First-principles data

Crystal, Space group, Case, Method, Remark, Result
NbCo3, P3m1, "neutral Co vacancy (site 5 of 5), 36-atom cell", GGA-PBEsol, not the ground state, mean outward displacement of first-shell atoms from the defect site 0.005 Å; max. displacement of host atoms 0.102 Å
In8Se, "I4/mmm, no. 139", "(100)-oriented surface, 11.3 Å film", HSE, doubtful, "near-Fermi-level density of states (DOS, window half-width ≈ 0.2 eV) 0.384 states/eV per atom"
Ba5Co5O14, "P-3m1, no. 164", "S-on-O substitution (site 1 of 3), 1 in 14", r2SCAN+rVV10, -, total spin magnetic moment of the cell 11 μ_B; maximum spin magnetic moment on a single atom 2.903 μ_B
B2Ir5Mg2Mn, "P4/mbm, no. 127", "neutral B-on-Mn antisite defect, 40-atom cell, from the pure elements", PET-OMat-S (machine-learned potential), not the ground state, E_form 0.57 eV